Q: What does DFT (PBE) give for MgCdSSe in P3m1 (-2.4% biaxial strain in the (10-10) plane)?
A: The lowest ω_opt(Γ) (< 0 if imaginary) is 53.72 cm⁻¹, the average ε∞ is 5.460 and the directionally averaged long-wavelength refractive index is 2.337.

Task: estimate the SevenNet-l3i5 (machine-learned potential) result for LiBrF in I4/mmm (remark: doubtful: it relaxed to a cell whose proportions differ from the given one's by over 8%).
Answer: lowest ω_opt(Γ) (< 0 if imaginary) -186.2 cm⁻¹